First-principles data

Task: estimate the r²SCAN+rVV10//rev-vdW-DF2 result for HCOOH* → HCOO* + H* on Mo(110) precovered with 10.7 O/nm² (1.12 nm² cell) (remark: the same calculation in rev-vdW-DF2 missed its lab check on clean surfaces' barriers; the layer has a lower arrangement that the search missed; counts from the reactant's rearranged layer; the top may be too high, as its layer is in a higher form than the reactant's; any barrier to entering the layer is left out).
Answer: apparent activation energy relative to the gas-phase reactant -0.27 eV

Q: What does optB88-vdW//r²SCAN+rVV10 give for the reaction [C6H6N]* + MoCl5 → Cl* + [C6H6N]MoCl4 at a full inhibitor layer of aniline (bound by aniline → C6H6N* + ½ H2; 4.5 per nm²) on bare (100) face of TiN (1.78 nm² cell) (remark: not checked against measurements; other bonds change too; the top may be a constrained point on the way into the layer)?
A: The ETS relative to the separated reactants is 0.72 eV.

Q: What does r2SCAN give for an In atom (bonded to 4 O; to 5 O without the defect; 2.93 Å from the defect) at an O vacancy holding one H (charge +1; as H on metal; the missing O was bonded to 2 In and 1 Ga; nearest metals Ga at 1.6 Å, In at 2.1 Å, In at 2.9 Å, In at 3.1 Å and Ga at 3.2 Å) in amorphous oxide with a metal composition of In:Ga:Zn = 4:2:3 (remark: not checked against measurements; a learned potential made the glass; without the cell's charged background, about 0.2 eV higher per unit of positive charge; with the core hole its sign may differ)?
A: The In 1s binding energy shift without final-state effects, relative to the In average in the defect-free film is 0.24 eV and the In 1s binding energy shift in the initial-state approximation, relative to the same atom without the defect is 0.02 eV.

Q: What does HSE06 on r²SCAN geometries give for a Zn atom (bonded to 5 O; 3.66 Å from the defect) at interstitial H (charge -1; as H on metal; nearest metals Zn at 1.7 Å, Zn at 1.7 Å, Ga at 2.6 Å, Zn at 2.7 Å and Ga at 3.0 Å) in amorphous oxide with a metal composition of In:Ga:Zn = 1:3:6 (remark: such values missed their lab check; a learned potential made the glass; usually not the lowest form at this charge)?
A: The ⁶⁷Zn quadrupolar coupling constant C_Q is -21.5 MHz.

Q: What does LAK on r²SCAN geometries give for an O atom (bonded to 3 In at 2.09 to 2.23 Å) in amorphous In-Ga-Zn oxide (In:Ga:Zn = 2:1:2) (defect-free, quenched sample 1) (remark: such values missed their lab check; a learned potential made the glass)?
A: The ¹⁷O quadrupole coupling C_Q (eQV_zz/h) is 4.82 MHz.

Q: What does HSE06 on r²SCAN geometries give for an O atom (bonded to 3 Ga; 3.53 Å from the defect) at an O vacancy (charge 0; the missing O was bonded to 3 Ga; nearest metals Ga at 1.5 Å, Ga at 1.6 Å, Ga at 2.5 Å, Ga at 3.3 Å and Ga at 3.3 Å) in Ga2O3 in the amorphous state (remark: such values missed their lab check; a learned potential made the glass)?
A: The ¹⁷O quadrupole coupling C_Q (eQV_zz/h) is -5.38 MHz.

Q: What does CCSD(T)//ωB97X-D3(BJ) give for the gas-phase dissociative electron attachment e⁻ + GeH(vinyl) → Ge(vinyl)⁻ + H (remark: not checked against measurements)?
A: The reaction threshold energy from thermochemistry at 0 K is 1.88 eV.

Task: estimate the r²SCAN ΔSCF on r²SCAN+rVV10 geometries result for a C atom (in C2H5Ga; bonded to 3 H and C) of reacted GaEt3 (split into C2H5Ga (on Al and Ru) and 2 × C2H5 (on Ru)) on bare (110) face of RuAl (coverage 1.00 per nm²) (remark: its lab check passed, but had no case like this; other products may be lower; the hole is probably overscreened in this small cell; a charge-transfer final state, so the main line may lie higher).
Answer: binding energy Eb of the carbon 1s level with respect to the Fermi energy after calibration to one experimental line 285.04 eV

Q: What does LDA give for Zn-Zr co-doped wurtzite AlN with 16.7% Zn and 16.7% Zr on the cation sites ((0001) film at +2% biaxial strain, one quasi-random Al32Zn8Zr8N48 cell) (remark: not checked against measurements)?
A: The piezoelectrically stiffened longitudinal sound velocity along the c axis is 8.02 km s⁻¹.

Task: estimate the RPBE//rev-vdW-DF2 result for the elementary step SiF3CH3* + * → CH3* + SiF3* on tetragonal MoSi2(112) with Si termination (remark: the reactant is unbound in this method, so this means little).
Answer: activation barrier relative to the adsorbed reactant 1.82 eV

Task: estimate the LDA result for P42/nmc tetragonal HfO2, Sc on 6.25% of cation sites, compensating O vacancies on 1.56% of O sites (clamped to the polar phase's (001) plane at 0% biaxial strain, in its own lowest orientation, one quasi-random Hf30Sc2O63 cell) (remark: not checked against measurements; the tetragonal cell is distorted, and is tetragonal only on average).
Answer: mean optical dielectric constant 5.11

Q: What does RPBE + harmonic transition-state theory on rescaled rev-vdW-DF2 geometries and vibrations give for outward diffusion of O at the Si-terminated MnP-type RhSi(011) surface (axes b < a < c, 1.3 O atoms/nm², from its most stable site 2.15 to 4.3 Å deep to that up to 2.15 Å deep) (remark: not checked against measurements; a whole plane shifted sideways, so it may depend on the slab's size)?
A: The log₁₀(k/s⁻¹) at 200 °C is 11.2, the log₁₀(k/s⁻¹) at 300 °C is 11.5 and the log₁₀(k/s⁻¹) at 400 °C is 11.7.

Task: estimate the scalar-relativistic MP2 result for the oxygen–neon neutral-atom pair in isolation (lowest electronic state found, relative to the separate atoms) (remark: not checked against measurements).
Answer: potential energy of interaction with the atoms 1.3 Å apart 4.966 eV, potential energy of interaction with the atoms 1.4 Å apart 4.034 eV, potential energy of interaction with the atoms 1.5 Å apart 3.292 eV, potential energy of interaction with the atoms 1.6 Å apart 2.168 eV, potential energy of interaction with the atoms 1.8 Å apart 0.925 eV and potential energy of interaction with the atoms 2 Å apart 0.383 eV

Q: What does PBEsol give for the Au vacancy on Al-terminated P21/m AuAl(001) (ideal cut, lowest-energy termination, cell with β = 92°) (remark: the same calculation in r2SCAN missed its lab check on pure metals' adatoms; its lowest form is Au vacancy plus Al on Au's site plus Au on Al's site; a lower path may exist; may depend on the cell's size; may not be converged with the cell's size; this ideal face wouldn't be stable in equilibrium)?
A: The Em⊥, migration barrier perpendicular to the [010] direction is 1.19 eV and the saddle-point energy Esp for jumps transverse to [010], measured from the unreconstructed defect is 0.42 eV.

Task: estimate the transition-state theory on HSE06-D3(BJ)//r²SCAN+rVV10 result for the reaction N-H* + Ru(EtCp)(dmpd) → N-Ru(dmpd)* + EtCpH (Ru(EtCp)(dmpd) = (2,4-dimethylpentadienyl)(ethylcyclopentadienyl)ruthenium) at a full inhibitor layer of acetic acid (bound by AcOH + NH2* → C2H3O2* + NH3; 4.3 per nm²) on amorphous Si3N4 with 4.3 NH2 and 4.3 NH per nm² (1.16 nm² cell, gas at 10 Pa) (remark: not checked against measurements; a spectator ligand has slipped on or left its metal; its edge-sharing tetrahedra may be unusually reactive; one patch of a glass that a learned potential made; the slab has a lower form; with estimated vibrations).
Answer: log k (base 10, k in s⁻¹) for the surface reaction from the adsorbed state at 250 °C -22.9

Q: What does r²SCAN+rVV10 give for the siloxane-bridged (0001) surface of α-quartz SiO2, initially bare, after substitution of 2 F for each of 4.9 O atoms per nm² (1.44 nm² cell) (remark: a rebuilt layer, which a real surface needn't reach; from a provisional projection)?
A: The pre-modification mean ICOHP of the back bonds to O that survive, at surface Si that becomes bonded to 2 added F is -9.14 eV and the bond-averaged ICOHP for intact back bonds from surface Si with 2 added F to neighboring O, after modification is -9.16 eV.

Q: What does LAK on r²SCAN geometries give for a Ga atom (bonded to 4 O; 3.45 Å from the defect) at interstitial H (charge -1; as a hydroxyl; nearest metals Zn at 2.4 Å, Zn at 2.5 Å, Ga at 2.5 Å, Zn at 2.8 Å and In at 3.1 Å) in amorphous oxide with a metal composition of In:Ga:Zn = 1:3:2 (remark: such values missed their lab check; a learned potential made the glass; metals trap two of the electrons, and in HSE06 such forms are almost never as stable as charge +1; includes a lasting rearrangement of the glass)?
A: The ⁷¹Ga quadrupole coupling constant (C_Q) is -21.0 MHz.

Q: What does PBEsol on HSE06 geometries give for O on P's site in zinc-blende GaP (space group F-43m) (charge 0, spin 1/2, about C3v symmetry, nucleus: Ga with 1 O at 2.00 Å and 3 P at 2.36 to 2.40 Å, 3.74 Å from the atom with the most spin, mean of 3 alike) (remark: the isotropic part lacks core polarization)?
A: The isotropic hyperfine parameter a(⁶⁹Ga) is 89.6 MHz and the dipolar hyperfine coupling T(⁶⁹Ga) (A∥ = A_iso + 2T) is 6.99 MHz.

Task: estimate the rev-vdW-DF2 result for the CH2CHCHCH2O adsorbate on Rh(111).
Answer: net Bader charge of the adsorbate -0.52 e, ΔWF on adsorption, 1.01 nm² per adsorbate -0.84 eV and maximum harmonic vibrational wavenumber of the adsorbate 3047 cm^-1

Q: What does r²SCAN+rVV10 give for Ga-substituted Al0.75Sc0.25N in the layered hexagonal phase, kept flat, with Ga at 8.33% cation-site occupancy (clamped to the wurtzite phase's (0001) plane at 0% biaxial strain, one quasi-random Al32Sc12Ga4N48 cell)?
A: The unit-cell volume per cation site is 20.30 Å^3, the ratio of lattice constants c/a is 1.399 and the average in-plane stress (positive = tensile, negative = compressive) is -27.7 GPa.

Task: estimate the r2SCAN result for polar orthorhombic (Pca21) ZrO2 with Mg on 9.38% of the cation sites and compensating vacancies on 4.69% of the O sites (stress-free, one quasi-random Zr29Mg3O61 cell, single domain, axis 1 the long one and 3 along the polarization as counted from fluorite) (remark: not checked against measurements; a more distorted form of the stress-free polar phase is lower; functionals disagree widely).
Answer: e33 piezoelectric coefficient -0.45 C/m2

Task: estimate the PBE0-D3(BJ)/SMD//B3LYP-D4 result for the aqueous reaction with reactants HF and In(OH)2(PH2)(H2O) and products PH3 and InF(OH)2(H2O) (undissociated molecules at 1 mol/L in pure water, no explicit solvent) (remark: checked against only a few measurements; the continuum hydrates HF too weakly).
Answer: Gibbs free energy change for the reaction at 25 °C -7.4 kJ/mol

Q: What does r²SCAN with HSE06 band edges give for a nitrogen-on-oxygen substitution (N_O) in cuprite Cu2O (remark: a further charge may be stable; this method missed its lab check)?
A: The highest thermodynamically stable charge state is 1 e and the lower end of the stable charge-state range is -1 e.

Task: estimate the RPBE result for an O vacancy near the interface of m-HfO2(001) on a-SiO2 (2.2 Å into the amorphous SiO2 from interface 1, total charge 0, reaction: among the atoms of Si-Si + a free H atom, a step that breaks Si-Si and Si-O and forms Si-H) (remark: one path at one site in one model; not checked against measurements).
Answer: energy of the final state relative to the neutral site alone and a free H atom -1.09 eV